DFT results

Compound & Space group & Case & Method & Remark & Ionization energy [eV] \\
\hline
monoclinic RbSm(CO$_3$)$_2$(11-1) surface & C2/c, No. 15 & outermost layer SmCO$_3$, subsurface O, from the bulk band edges & r2SCAN & 4f levels left out & 6.03 \\
monoclinic Pd$_2$P$_2$O$_7$(20-1) surface & C2/c, No. 15 & outermost layer O, subsurface O, half a plane of Pd, P and O, from the bulk band edges & r2SCAN & - & 7.09 \\
rhombohedral Ba$_7$Zr(BO$_3$)$_6$(11-20) surface & R-3, No. 148 & outermost layer half a plane of Ba$_2$O$_2$, subsurface Ba, from the bulk band edges & r2SCAN & - & 3.81 \\
ScAlN2 & Pmc21 & (100) surface, ending in AlN over ScN, from the bulk band edges & r2SCAN & - & 6.19 \\
rhombohedral Eu$_3$As$_2$S$_8$(0001) surface & R-3c, No. 167 & outermost layer As, subsurface 3 S, from the bulk band edges & HSE06 & - & 5.92 \\
orthorhombic Ba$_2$SiO$_4$(001) surface & - & outermost layer Ba, subsurface 2 O, from the bulk band edges & r2SCAN & - & 4.32 \\
orthorhombic AgHg$_2$BS$_4$(110) surface & Pmn2$_1$, No. 31 & outermost layer Ag, subsurface S, from the bulk band edges & r2SCAN & - & 5.56 \\
α-ZnP$_2$O$_6$(100) surface & C2/c, No. 15 & outermost layer 2 O, subsurface P and O, from the bulk band edges & HSE06 & - & 11.99 \\
double perovskite Ba2YBiO6 & Fm-3m & (110) surface, ending in half a plane of O over half a plane of O and Ba2YBiO2, from the bulk band edges & HSE06 & - & 7.04 \\
InGa3N4 & Cm & (11-1) surface, ending in InGaN2 over Ga2N2, from the bulk band edges & r2SCAN & - & 5.12 \\
tetragonal Zn$_2$SnGeP$_4$(101) surface & I-4, No. 82 & outermost layer Zn, subsurface P, from the bulk band edges & HSE06 & - & 5.43 \\
tetragonal HfTi$_2$Pd$_4$Sb$_4$(101) surface & I-42m, No. 121 & outermost layer Sb, subsurface Pd, from the bulk band edges & r2SCAN & - & 4.93 \\
monoclinic Ba$_2$Sb$_3$(010) surface & P2$_1$/c, No. 14 & outermost layer Sb, subsurface Sb (out of BaSb), Ba (out of BaSb) and Sb, from the bulk band edges & HSE06 & - & 3.72 \\
huntite-type LaFe$_3$(BO$_3$)$_4$(11-23) surface & - & outermost layer O, subsurface 2 O and LaO, from the bulk band edges & r2SCAN+U & - & 6.68 \\
rhombohedral NiSc$_7$Br$_{12}$(10-10) surface & R-3, No. 148 & outermost layer Br, subsurface Br, Br, Sc, Br, Sc, Br, ScBr and NiSc, from the bulk band edges & HSE06 & - & 4.30 \\
rhombohedral CoZrF$_6$(01-12) surface & - & outermost layer half a plane of F, subsurface 2 F and CoZr, from the bulk band edges & r2SCAN+U & - & 8.09 \\
PSe & P21/c & (001) surface, ending in P over Se, from the bulk band edges & r2SCAN+rVV10 & - & 5.79 \\
perovskite KNiF$_3$(210) surface & Pm-3m, No. 221 & outermost layer NiF$_2$, subsurface KF, from the bulk band edges & r2SCAN+U & - & 7.07 \\
orthorhombic Ag$_2$MgInF$_7$(011) surface & Imma, No. 74 & outermost layer half a plane of F, subsurface F, from the bulk band edges & HSE06 & - & 8.77 \\
AgZn2InTe4 & I-42m & (110) surface, ending in AgInTe2 over Zn2Te2, from the bulk band edges & r2SCAN+rVV10 & - & 5.18 \\
wurtz-stannite AgCd$_2$GaSe$_4$(100) surface & - & outermost layer AgGaSe$_2$, subsurface Se, from the bulk band edges & r2SCAN+rVV10 & - & 5.80 \\
monoclinic Ba$_2$P$_2$S$_6$(011) surface & P2$_1$/c, No. 14 & outermost layer BaS, subsurface S, from the bulk band edges & HSE06 & - & 6.27 \\
orthorhombic Ba$_3$SiO(011) surface & Imma, No. 74 & outermost layer half a plane of Ba, subsurface Si, from the bulk band edges & r2SCAN+rVV10 & - & 2.62 \\
orthorhombic Mg$_3$Fe$_2$O$_7$(100) surface & Cmc2$_1$, No. 36 & outermost layer O, subsurface Mg, from the bulk band edges & HSE06 & - & 5.93 \\
Ag2CuPSe4 & I-4 & (001) surface, ending in Cu (out of AgCu) over 2 Se, from the bulk band edges & r2SCAN & - & 5.16 \\
orthorhombic NaAlF$_4$(001) surface & Cmcm, No. 63 & outermost layer half a plane of F, subsurface NaAlF, from the bulk band edges & HSE06 & - & 11.41 \\
BaTeO4 & P21/c & (10-2) surface, ending in BaO over O, from the bulk band edges & HSE06 & - & 6.45 \\
triclinic W$_3$TeO$_{12}$(100) surface & P1, No. 1 & outermost layer 2 O, subsurface O and 2 W, from the bulk band edges & HSE06 & - & 10.01 \\
monoclinic La$_2$AgP$_2$O(40-3) surface & C2/m, No. 12 & outermost layer P, subsurface O, from the bulk band edges & r2SCAN & - & 3.73 \\
monoclinic Ca$_2$CoIrO$_6$(010) surface & P2$_1$/c, No. 14 & outermost layer O, subsurface O, pattern: 2 of 2 that end so, from the bulk band edges & HSE06 & - & 6.81 \\
MgB7 & Imma & (010) surface, ending in 2 Mg over B, from the bulk band edges & r2SCAN & - & 4.25 \\
cubic BaZrO$_3$(210) surface & Pm-3m, No. 221 & outermost layer half a plane of BaO, subsurface ZrO$_2$, from the bulk band edges & HSE06 & - & 5.39 \\